Simulation summary

Formula, Symmetry, System, Theory, Result
Co (cobalt), Fm-3m, "C_i-N_i defect pair, 108-site supercell, 4.97 Å apart, sharing no host neighbours, C beside 6 Co, N beside 6 Co", DFT (r2SCAN), relaxation volume change ΔV_rel on pairing -0.3 Å3; largest displacement among the host lattice atoms 0.12 Å; partial charge on carbon from Bader analysis -0.96 e; shortest carbon-cobalt distance 1.86 Å; partial charge on nitrogen from Bader analysis -1.21 e; shortest nitrogen-cobalt distance 1.86 Å
NiSi (nickel monosilicide), Pnma, "pair of substitutional As on the Si site and off-centre substitutional N on the Ni site, MnP type structure, 96-site supercell, 3.21 Å apart, on lattice sites 3.93 Å apart, sharing 1 host neighbour, N beside 3 Si and 1 Ni", DFT (r2SCAN), relaxation volume change ΔV_rel on pairing -0.1 Å3; largest displacement among the host lattice atoms 0.55 Å; partial charge on arsenic from Bader analysis -0.11 e; shortest arsenic-nickel distance 2.27 Å; distance of the arsenic atom from its nominal lattice position 0.08 Å; partial charge on nitrogen from Bader analysis -2.19 e
Mo (molybdenum), Im-3m, "Ru_Mo-H_i pair, 108-site supercell, 3.61 Å apart, sharing 1 host neighbour, H beside 4 Mo", DFT (r2SCAN), relaxation volume change ΔV_rel on pairing 0.0 Å3; largest displacement among the host lattice atoms 0.08 Å; partial charge on ruthenium from Bader analysis -0.83 e; shortest ruthenium-molybdenum distance 2.74 Å; distance of the ruthenium atom from its nominal lattice position 0.02 Å; partial charge on hydrogen from Bader analysis -0.53 e
Cu (copper), Fm-3m, "substitutional Zn-Cl pair (both on Cu sites), 108-site supercell, 2.87 Å apart, on lattice sites 2.53 Å apart, sharing 4 host neighbours", DFT (r2SCAN), relaxation volume change ΔV_rel on pairing 0.5 Å3; largest displacement among the host lattice atoms 0.13 Å; partial charge on zinc from Bader analysis 0.28 e; shortest zinc-copper distance 2.49 Å; distance of the zinc atom from its nominal lattice position 0.09 Å; partial charge on chlorine from Bader analysis -0.62 e